Calculated properties

Calculations on Sb-site Te (TeSb) in Ba2GeSb4S10 (P42/mbc, tetragonal) (site 8h at 0.13 0.41 0) with DD-RSH-CAM yield a (+/-) transition level above the valence band of 1.21 eV and a (+/-) transition level below the conduction band of 0.92 eV.
Calculations on the (10-10) face of NdRe2 Laves phase (top layer Nd2Re, then 2 Re) with DFT-r2SCAN yield an electron work function of 2.8 eV.
Calculations on KFe(CO)3(CN)3 (R-3) with r²SCAN+rVV10 yield a monolayer thickness between outermost atomic centers of 10.12 Å, a lattice strain on going from bulk to free-standing monolayer of 0.0 %, a bulk layer spacing d of 12.26 Å and a closest interlayer contact distance of 3.12 Å.
Calculations on interstitial W (W_i) in ScWN3 (P21/m, monoclinic) with r²SCAN with HSE06 band edges (remark: further charges may be stable) yield a zero-phonon line for hole capture in charge state +3 of 1.46 eV, a lattice relaxation energy for hole capture by the +3 charge state of 0.52 eV, a mean energy of the phonons coupled to hole capture by a centre of charge +3 of 60 meV, a HR factor S, lower limit (h⁺ capture, charge state +3) of 8.6, a classical nonradiative hole-trapping barrier (defect charge +3 before capture) of 0.44 eV and a PL band maximum ħω_max for radiative capture of a VBM hole in charge state +3 of 0.95 eV.
With DFT-HSE06, we obtain for a missing Te atom (VTe) in BiSb3Te6 (P21/m, monoclinic) (site 2e at 0.57 0.25 0.89) (remark: further charges may be stable) a (2+/0) transition level above the valence band of 0.39 eV and a (2+/0) transition level below the conduction band of 0.22 eV.
With DFT-HSE06, we obtain for the (1 0 0) face of Mg(BF4)F (C2/c, monoclinic) (top layer F, then MgBF3, from the bulk band edges) an electron affinity of 1.1 eV.
With r²SCAN with HSE06 band edges, we obtain for Mg on In's site in luzonite-type InGa3P4 (P-43m) (in the growth that favours it most) a ΔHf (EF = E_VBM + Eg/2) of 0.34 eV.
Calculations on a random alloy of Sn0.381Ge0.619O2 (P42/mnm) with DFT-HSE06 yield a theoretical energy gap including spin-orbit interaction of 3.14 eV and a theoretical bowing parameter b of the energy gap of 1.10 eV.
With DFT-r2SCAN, we obtain for the (11-20) face of BaPtF6 (R-3m, rhombohedral) (top layer 2 F, then BaPtF2, from the bulk band edges) an E_vac − E_VBM of 8.1 eV.
With DFT-r2SCAN, we obtain for the (1 0 0) face of SrAg2SiSe2S2 (C2, monoclinic) (top layer Ag, then SeS, from the bulk band edges) an E_vac − E_VBM of 4.6 eV.
With DFT-HSE06, we obtain for the vacancy–Ga complex (VO–GaHf) in HfZrO4 (Pc, monoclinic) (an ordered alloy) a (2+/+) double donor level above the valence band of 0.50 eV, a (2+/+) double donor level below the conduction band of 5.08 eV, a (+/-) transition level above the valence band of 3.73 eV, a (+/-) transition level below the conduction band of 1.86 eV, a (-/2-) double acceptor level above the valence band of 5.10 eV and a (-/2-) double acceptor level below the conduction band of 0.48 eV.
With r²SCAN with HSE06 band edges, we obtain for antisite Sc on the In sublattice (ScIn) in ScInS2 (R-3m, rhombohedral) (remark: further charges may be stable) a (2+/0) transition level above the valence band of 0.44 eV and a (2+/0) transition level below the conduction band of 0.39 eV.
Calculations on La-site Zr (ZrLa) in La2GaN3 (C2/c, monoclinic) (site 8f at 0.24 0.21 0.85) with r²SCAN with HSE06 band edges (remark: further charges may be stable) yield a zero-phonon line for hole capture in charge state 0 of 2.47 eV, a lattice relaxation energy for hole capture by the 0 charge state of 0.38 eV, a mean energy of the phonons coupled to hole capture by a centre of charge 0 of 49 meV, a HR factor S, lower limit (h⁺ capture, charge state 0) of 7.8, a classical nonradiative hole-trapping barrier (defect charge 0 before capture) of 2.90 eV and a PL band maximum ħω_max for radiative capture of a VBM hole in charge state 0 of 2.09 eV.
Calculations on Sn2MoO6 (P42/mnm) with r²SCAN+U yield a ΔHf of -2.0 eV/atom.
Calculations on an isolated Te impurity in B2 RhAl with DFT-r2SCAN (remark: it replaces Al) yield a ΔH_sol at saturation of 3.39 eV and a volume change of 10.7 Å³ per solute atom.
Calculations on the Li interstitial (Li_i) in Hf3N4 (C2/m, monoclinic) (in the growth that favours it most) with r²SCAN with HSE06 band edges yield a ΔEf(q = +1) with the Fermi energy at the VBM of -1.69 eV and a ΔEf(q = 0) with the Fermi energy at the VBM of 0.20 eV.